Computed values

| Compound | Space group | Theory | Result |
|---|---|---|---|
| bismuth chromium fluoride Bi₁₁CrF₃₆ | C2 | GGA-PBEsol | ΔEf -2.4 eV/atom |
| Fe₃Ni₁₃ intermetallic | Im3̄m | r2SCAN meta-GGA | net magnetization 1.2 Bohr magnetons per atom |